We ran r2SCAN+rVV10 on amorphous 90.5In$_{2}$O$_{3}$·9.5ZnO (remark: a learned potential made the glass) and found that its harmonic vibrational heat capacity per unit mass at 500 K is 0.416 J/g·K and its harmonic vibrational heat capacity per unit mass at 600 K is 0.427 J/g·K.

We ran r2SCAN+rVV10 on amorphous Zr45Sr33Al17La5 oxynitride with 38% N (remark: a learned potential made the glass) and found that its harmonic vibrational heat capacity per unit mass at 500 K is 0.511 J/g·K and its harmonic vibrational heat capacity per unit mass at 600 K is 0.527 J/g·K.

We ran r2SCAN+rVV10 on amorphous Ti55Bi45 oxide (remark: a learned potential made the glass) and found that its harmonic vibrational heat capacity per unit mass at 500 K is 0.420 J/g·K and its harmonic vibrational heat capacity per unit mass at 600 K is 0.433 J/g·K.

We ran r2SCAN+rVV10 on amorphous C$_{59}$H$_{41}$ (1.718 g/cm3) (remark: a learned potential made the glass) and found that its harmonic vibrational heat capacity per unit mass at 500 K is 1.70 J/g·K and its harmonic vibrational heat capacity per unit mass at 600 K is 1.94 J/g·K.

When amorphous Sn15Ge12Se73 is calculated with r2SCAN+rVV10 (remark: a learned potential made the glass), the harmonic vibrational heat capacity per unit mass at 500 K is 0.291 J/g·K and the harmonic vibrational heat capacity per unit mass at 600 K is 0.293 J/g·K.

When amorphous Ni$_{36}$Ir$_{28}$Al$_{20}$P$_{16}$ is calculated with DFT-r2SCAN (remark: a learned potential made the glass), the harmonic vibrational heat capacity per unit mass at 500 K is 0.281 J/g·K and the harmonic vibrational heat capacity per unit mass at 600 K is 0.285 J/g·K.

We ran r2SCAN+rVV10 on amorphous Sb$_{48}$Te$_{29}$Se$_{23}$ (remark: a learned potential made the glass) and found that its harmonic vibrational heat capacity per unit mass at 500 K is 0.218 J/g·K and its harmonic vibrational heat capacity per unit mass at 600 K is 0.218 J/g·K.

We ran r2SCAN+rVV10 on amorphous Hf65Ta25Zr10 oxide (remark: a learned potential made the glass) and found that its harmonic vibrational heat capacity per unit mass at 100 K is 0.120 J/g·K, its harmonic vibrational heat capacity per unit mass at 150 K is 0.179 J/g·K, its harmonic vibrational heat capacity per unit mass at 200 K is 0.225 J/g·K, its harmonic vibrational heat capacity per unit mass at 250 K is 0.260 J/g·K, its harmonic vibrational heat capacity per unit mass at 300 K is 0.286 J/g·K and its harmonic vibrational heat capacity per unit mass at 400 K is 0.319 J/g·K.

We ran DFT-r2SCAN on amorphous Co73B21Mo6 (remark: a learned potential made the glass) and found that its harmonic vibrational heat capacity per unit mass at 500 K is 0.461 J/g·K and its harmonic vibrational heat capacity per unit mass at 600 K is 0.469 J/g·K.

When amorphous 48.1Al$_{2}$O$_{3}$·23.7SiO$_{2}$·14.8HfO$_{2}$·13.3ZrO$_{2}$ is calculated with r2SCAN+rVV10 (remark: a learned potential made the glass), the harmonic vibrational heat capacity per unit mass at 100 K is 0.187 J/g·K, the harmonic vibrational heat capacity per unit mass at 150 K is 0.314 J/g·K, the harmonic vibrational heat capacity per unit mass at 200 K is 0.425 J/g·K, the harmonic vibrational heat capacity per unit mass at 250 K is 0.515 J/g·K, the harmonic vibrational heat capacity per unit mass at 300 K is 0.586 J/g·K and the harmonic vibrational heat capacity per unit mass at 400 K is 0.684 J/g·K.

When amorphous Sn$_{12}$Ge$_{35}$S$_{53}$ is calculated with r2SCAN+rVV10 (remark: a learned potential made the glass), the harmonic vibrational heat capacity per unit mass at 500 K is 0.426 J/g·K and the harmonic vibrational heat capacity per unit mass at 600 K is 0.430 J/g·K.

When amorphous Si$_{0.7}$B$_{0.3}$O$_{1.105}$N$_{0.497}$ is calculated with r2SCAN+rVV10 (remark: a learned potential made the glass), the harmonic vibrational heat capacity per unit mass at 500 K is 1.03 J/g·K and the harmonic vibrational heat capacity per unit mass at 600 K is 1.11 J/g·K.

When amorphous Ge42As7Te29Se22 is calculated with r2SCAN+rVV10 (remark: a learned potential made the glass), the harmonic vibrational heat capacity per unit mass at 500 K is 0.273 J/g·K and the harmonic vibrational heat capacity per unit mass at 600 K is 0.274 J/g·K.

When amorphous 10.6BaO-42.3Bi$_{2}$O$_{3}$-47.1SiO$_{2}$ (mol%) is calculated with r2SCAN+rVV10 (remark: a learned potential made the glass), the harmonic vibrational heat capacity per unit mass at 500 K is 0.340 J/g·K and the harmonic vibrational heat capacity per unit mass at 600 K is 0.352 J/g·K.

When amorphous Si$_{93}$O$_{7}$ (2.329 g/cm3) is calculated with r2SCAN+rVV10 (remark: a learned potential made the glass), the harmonic vibrational heat capacity per unit mass at 100 K is 0.297 J/g·K, the harmonic vibrational heat capacity per unit mass at 150 K is 0.461 J/g·K, the harmonic vibrational heat capacity per unit mass at 200 K is 0.583 J/g·K, the harmonic vibrational heat capacity per unit mass at 250 K is 0.667 J/g·K, the harmonic vibrational heat capacity per unit mass at 300 K is 0.725 J/g·K and the harmonic vibrational heat capacity per unit mass at 400 K is 0.795 J/g·K.

We ran DFT-r2SCAN on amorphous Co$_{62}$B$_{13}$P$_{25}$ (remark: a learned potential made the glass) and found that its harmonic vibrational heat capacity per unit mass at 500 K is 0.512 J/g·K and its harmonic vibrational heat capacity per unit mass at 600 K is 0.522 J/g·K.

When amorphous Ti76La24 oxide is calculated with r2SCAN+rVV10 (remark: a learned potential made the glass), the harmonic vibrational heat capacity per unit mass at 100 K is 0.212 J/g·K, the harmonic vibrational heat capacity per unit mass at 150 K is 0.329 J/g·K, the harmonic vibrational heat capacity per unit mass at 200 K is 0.420 J/g·K, the harmonic vibrational heat capacity per unit mass at 250 K is 0.489 J/g·K, the harmonic vibrational heat capacity per unit mass at 300 K is 0.539 J/g·K and the harmonic vibrational heat capacity per unit mass at 400 K is 0.604 J/g·K.

We ran DFT-r2SCAN on amorphous Ta$_{76}$Mo$_{19}$Ni$_{5}$ (remark: a learned potential made the glass; some cells are partly ordered) and found that its harmonic vibrational heat capacity per unit mass at 100 K is 0.115 J/g·K, its harmonic vibrational heat capacity per unit mass at 150 K is 0.135 J/g·K, its harmonic vibrational heat capacity per unit mass at 200 K is 0.144 J/g·K, its harmonic vibrational heat capacity per unit mass at 250 K is 0.149 J/g·K, its harmonic vibrational heat capacity per unit mass at 300 K is 0.151 J/g·K and its harmonic vibrational heat capacity per unit mass at 400 K is 0.154 J/g·K.

When amorphous Fe$_{68}$Al$_{5}$B$_{27}$ is calculated with DFT-r2SCAN (remark: a learned potential made the glass), the harmonic vibrational heat capacity per unit mass at 500 K is 0.549 J/g·K and the harmonic vibrational heat capacity per unit mass at 600 K is 0.561 J/g·K.

We ran r2SCAN+rVV10 on amorphous 81.7SiO$_{2}$·18.3Al$_{2}$O$_{3}$ (remark: a learned potential made the glass; the cells have voids) and found that its harmonic vibrational heat capacity per unit mass at 500 K is 0.983 J/g·K and its harmonic vibrational heat capacity per unit mass at 600 K is 1.05 J/g·K.

We ran r2SCAN+rVV10 on amorphous As$_{26}$Sb$_{31}$Te$_{11}$Se$_{32}$ (remark: a learned potential made the glass) and found that its harmonic vibrational heat capacity per unit mass at 500 K is 0.255 J/g·K and its harmonic vibrational heat capacity per unit mass at 600 K is 0.256 J/g·K.

When amorphous 83TiO$_{2}$·11.7Al$_{2}$O$_{3}$·5.3Nb$_{2}$O$_{5}$ is calculated with r2SCAN+rVV10 (remark: a learned potential made the glass), the harmonic vibrational heat capacity per unit mass at 100 K is 0.225 J/g·K, the harmonic vibrational heat capacity per unit mass at 150 K is 0.376 J/g·K, the harmonic vibrational heat capacity per unit mass at 200 K is 0.500 J/g·K, the harmonic vibrational heat capacity per unit mass at 250 K is 0.594 J/g·K, the harmonic vibrational heat capacity per unit mass at 300 K is 0.665 J/g·K and the harmonic vibrational heat capacity per unit mass at 400 K is 0.757 J/g·K.

We ran r2SCAN+rVV10 on amorphous 25Al$_{2}$O$_{3}$·37.5HfO$_{2}$·37.5SiO$_{2}$ (remark: a learned potential made the glass) and found that its harmonic vibrational heat capacity per unit mass at 500 K is 0.575 J/g·K and its harmonic vibrational heat capacity per unit mass at 600 K is 0.604 J/g·K.

We ran r2SCAN+rVV10 on amorphous 80HfO$_{2}$·8.1Y$_{2}$O$_{3}$·11.9SiO$_{2}$ (remark: a learned potential made the glass) and found that its harmonic vibrational heat capacity per unit mass at 100 K is 0.127 J/g·K, its harmonic vibrational heat capacity per unit mass at 150 K is 0.189 J/g·K, its harmonic vibrational heat capacity per unit mass at 200 K is 0.238 J/g·K, its harmonic vibrational heat capacity per unit mass at 250 K is 0.275 J/g·K, its harmonic vibrational heat capacity per unit mass at 300 K is 0.303 J/g·K and its harmonic vibrational heat capacity per unit mass at 400 K is 0.339 J/g·K.